First-principles data

formula, space group, system, method, remark, result
vacancy-ordered double perovskite rubidium hexachlorostannate, -, -1.5% strain applied along the [110] axis, PBEsol, -, strain energy 0.402 meV/atom; uniaxial tensile stress (negative in compression) -0.311 GPa
TaMo3S6Se2, Imm2, -1% uniaxial strain along [100], PBE+D3(BJ), -, strain energy 1.151 meV/atom; uniaxial tensile stress (negative in compression) -2.054 GPa
monoclinic Ga2AlPAs2, C2, +0.75% (001) biaxial strain, MACE-MPA-0 (machine-learned potential), -, strain energy 0.869 meV/atom; ⟨σ_∥⟩ (tension positive) 0.815 GPa
Fe2PdMn, P3m1, +1% biaxial strain in the (0001) plane, SevenNet-l3i5 (machine-learned potential), not the ground state, strain energy 4.369 meV/atom; ⟨σ_∥⟩ (tension positive) 5.164 GPa
orthorhombic ZrTiO4 (zirconium titanate), Cmmm, +1.6% (100) biaxial strain, PBEsol, -, strain energy 8.759 meV/atom; ⟨σ_∥⟩ (tension positive) 7.731 GPa
CuGaSiO4, Cc, +3% biaxial strain in the (001) plane, PBE, -, strain energy 9.402 meV/atom; ⟨σ_∥⟩ (tension positive) 4.032 GPa
quartz (silica), P3121, -1% (0001) biaxial strain, Vashishta (force field), -, strain energy 0.597 meV/atom; ⟨σ_∥⟩ (tension positive) -0.771 GPa
monoclinic SiGe, Cc, -3% (010) biaxial strain, PBEsol, doubtful, strain energy 22.42 meV/atom
monoclinic ZrHfSiO6, P2, +3% strain applied along the [010] axis, PBEsol, -, strain energy 2.609 meV/atom; uniaxial tensile stress (negative in compression) 1.423 GPa
monoclinic Hf2ZrTiN4, P2/m, "+2% (100) biaxial strain, out-of-plane dimension fixed", PBEsol, doubtful, strain energy 16.79 meV/atom
monoclinic Al4NPAs2, Cm, "+3% (001) biaxial strain, out-of-plane dimension fixed", GFN1-xTB (tight binding), -, strain energy 16.04 meV/atom; ⟨σ_∥⟩ (tension positive) 4.219 GPa
monoclinic Mo2CoS4, C2/m, "+2% (010) biaxial strain, out-of-plane dimension fixed", PET-OMat-S (machine-learned potential), -, strain energy 8.129 meV/atom; ⟨σ_∥⟩ (tension positive) 4.025 GPa
2H-copper aluminum oxide, P63/mmc, -2.4% (0001) biaxial strain, r2SCAN, -, strain energy 14.12 meV/atom; ⟨σ_∥⟩ (tension positive) -10.00 GPa
rhombohedral Mg4Zn4S5Se3, R3m, -2% (0001) biaxial strain, SevenNet-0 (machine-learned potential), -, strain energy 6.347 meV/atom; ⟨σ_∥⟩ (tension positive) -2.262 GPa
rhombohedral Pb5Sn2S5Se2, R3m, -1.5% (10-10) biaxial strain, LDA, -, strain energy 3.680 meV/atom; ⟨σ_∥⟩ (tension positive) -1.603 GPa
Cs2SnI6, Fm-3m, +1% biaxial strain in the (110) plane, MACE-MPA-0 (machine-learned potential), -, strain energy 0.440 meV/atom; ⟨σ_∥⟩ (tension positive) 0.148 GPa
tetragonal AgCuGa2Se4, I-4, +2% (001) biaxial strain, PBEsol, -, strain energy 3.774 meV/atom; ⟨σ_∥⟩ (tension positive) 1.295 GPa
trigonal BaSr2Ti3O9, P-3m1, -1% (11-20) biaxial strain, PBEsol, -, strain energy 2.926 meV/atom; ⟨σ_∥⟩ (tension positive) -3.965 GPa
TlSe-type thallium indium ditelluride, -, +2% (110) biaxial strain, LDA, -, strain energy 4.465 meV/atom; ⟨σ_∥⟩ (tension positive) 1.178 GPa
Ruddlesden-Popper Sr2ZrO4, I4/mmm, "+2.4% (001) biaxial strain, out-of-plane dimension fixed", rigid-ion Morse (force field), -, strain energy 17.40 meV/atom; ⟨σ_∥⟩ (tension positive) 6.811 GPa
rhombohedral MgAl2O4 (magnesium aluminate), R3m, "-1.5% (0001) biaxial strain, out-of-plane dimension fixed", PET-MAD-S 1.6 (machine-learned potential), -, strain energy 6.602 meV/atom; ⟨σ_∥⟩ (tension positive) -7.749 GPa
tetragonal Fe2Pt3Ni3, P-4m2, -2% (001) biaxial strain, EAM (force field), -, strain energy 4.729 meV/atom; ⟨σ_∥⟩ (tension positive) -3.272 GPa
Fe2SSe, -, "sheet, uniaxial Δa/a_0 = -1.5%, with a the shortest lattice vector", PBE, doubtful, strain energy 0.843 meV/atom
monoclinic Ge4Se3Te, Pm, -3% (001) biaxial strain, vdW-DF-cx, -, strain energy 16.01 meV/atom; ⟨σ_∥⟩ (tension positive) -3.603 GPa